Simulation summary

With WC, we obtain for Hf2ZrNi (Pnma) a near-Fermi-level density of states (DOS, window half-width ≈ 0.4 eV) of 1.052 states/eV per atom.
Calculations on Ge2PdRhSr (I-4m2, No. 119) with OFR2 yield a near-Fermi-level density of states (DOS, window half-width ≈ 0.4 eV) of 0.604 states/eV per atom.
Calculations on Cd substituting for Pd in La4PdAg3 (P4/mmm) (1 in 4) with r²SCAN yield a near-Fermi-level density of states (DOS, window half-width ≈ 0.4 eV) of 0.882 states/eV per atom.
Calculations on Y substituting for In in rock-salt InP (Fm-3m) (1 in 16) with LDA yield a near-Fermi-level density of states (DOS, window half-width ≈ 0.4 eV) of 0.500 states/eV per atom.
With HSE06, we obtain for B2Co5Ni (Pmn21, No. 31) a near-Fermi-level density of states (DOS, window half-width ≈ 0.4 eV) of 0.229 states/eV per atom, a spin polarization near EF of -14.59 % and a largest on-site spin moment of 1.883 Bohr magnetons.
With r²SCAN, we obtain for Fe3In4 (C2/m, No. 12) a near-Fermi-level density of states (DOS, window half-width ≈ 0.4 eV) of 0.418 states/eV per atom, a spin polarization near EF of -22.31 % and a largest on-site spin moment of 2.894 Bohr magnetons.
With r²SCAN, we obtain for Au2Cu4PdSn5 (P3m1, No. 156) a near-Fermi-level density of states (DOS, window half-width ≈ 0.4 eV) of 0.393 states/eV per atom.
Calculations on neutral Pd_Ta in Pd9Ta2Zn (P4/mmm, No. 123) (24-atom cell) with HSE06 yield a near-Fermi-level density of states (DOS, window half-width ≈ 0.4 eV) of 0.376 states/eV per atom.
Calculations on Ag2CaMg4 (P42/mnm, No. 136) with r²SCAN-L yield a near-Fermi-level density of states (DOS, window half-width ≈ 0.4 eV) of 0.422 states/eV per atom.
With PBEsol, we obtain for Mn2Pd3Cu (P4/mmm) (remark: not the ground state) a near-Fermi-level density of states (DOS, window half-width ≈ 0.4 eV) of 0.431 states/eV per atom, a spin polarization near EF of -9.85 % and a largest on-site spin moment of 3.794 Bohr magnetons.
Calculations on Ca2PdCuP2 (P-6m2) with mBEEF yield a near-Fermi-level density of states (DOS, window half-width ≈ 0.4 eV) of 0.293 states/eV per atom.
With HSE03+SOC, we obtain for AgAl6Sr (P4/mmm, No. 123) a near-Fermi-level density of states (DOS, window half-width ≈ 0.4 eV) of 0.247 states/eV per atom.
Calculations on Si_Al in Heusler AlCo2Ti (Fm-3m, No. 225) (1 in 8) with PBEsol yield a near-Fermi-level density of states (DOS, window half-width ≈ 0.4 eV) of 0.575 states/eV per atom, a spin polarization near EF of 36.96 %, a net μ_spin per cell of 8.792 Bohr magnetons and a largest on-site spin moment of 0.648 Bohr magnetons.
With r²SCAN+rVV10, we obtain for Fe_Al (site 3 of 6) in Al6Cu3Ru (P3m1, No. 156) (1 in 24) a near-Fermi-level density of states (DOS, window half-width ≈ 0.4 eV) of 0.234 states/eV per atom, a spin polarization near EF of -2.35 %, a net μ_spin per cell of 3.744 Bohr magnetons and a largest on-site spin moment of 3.261 Bohr magnetons.
Calculations on Hf2N3Ti (P21/m, No. 11) with HSEsol yield a near-Fermi-level density of states (DOS, window half-width ≈ 0.4 eV) of 0.296 states/eV per atom.
Calculations on neutral Vac_Ni (site 3 of 5) in GaNi14W (P4/mmm, No. 123) (32-atom cell) with HLE17 yield a near-Fermi-level density of states (DOS, window half-width ≈ 0.4 eV) of 1.091 states/eV per atom, a spin polarization near EF of -48.63 %, a net μ_spin per cell of 8.561 Bohr magnetons and a largest on-site spin moment of 0.742 Bohr magnetons.
Calculations on Al2IrV (Fm-3m, No. 225) with PBEsol yield a near-Fermi-level density of states (DOS, window half-width ≈ 0.4 eV) of 0.605 states/eV per atom, a spin polarization near EF of 64.49 % and a largest on-site spin moment of 2.032 Bohr magnetons.
Calculations on CRhV2 (P63/mmc, No. 194) with r²SCAN yield a near-Fermi-level density of states (DOS, window half-width ≈ 0.4 eV) of 0.725 states/eV per atom.
With SCAN+rVV10, we obtain for neutral O_i in Ba2O6RuTi (I4/mmm, No. 139) (30-atom cell) a near-Fermi-level density of states (DOS, window half-width ≈ 0.4 eV) of 0.170 states/eV per atom, a spin polarization near EF of -97.47 %, a net μ_spin per cell of 6 Bohr magnetons and a largest on-site spin moment of 1.507 Bohr magnetons.
With r²SCAN+D3(BJ), we obtain for neutral Vac_Se (site 2 of 5) in Pt4S2Se5Te (P3m1, No. 156) (36-atom cell) a near-Fermi-level density of states (DOS, window half-width ≈ 0.4 eV) of 0.279 states/eV per atom.
With r²SCAN, we obtain for ZnNbF6 (Immm) (remark: doubtful: the average over energy may be far from the value at the Fermi level itself, and can even change the other way) a near-Fermi-level density of states (DOS, window half-width ≈ 0.4 eV) of 1.022 states/eV per atom.
With r²SCAN+D3(BJ)+SOC, we obtain for W_Ir (site 1 of 2) in IrTa (Pmma, No. 51) (1 in 12) a near-Fermi-level density of states (DOS, window half-width ≈ 0.4 eV) of 0.735 states/eV per atom.
With PBEsol, we obtain for Ru_W in tungsten digermanide (WGe2) (I4/mmm, No. 139) (1 in 9) a near-Fermi-level density of states (DOS, window half-width ≈ 0.4 eV) of 0.294 states/eV per atom.
Calculations on Au2BaCdMg (C2, No. 5) with PBEsol yield a near-Fermi-level density of states (DOS, window half-width ≈ 0.4 eV) of 0.483 states/eV per atom.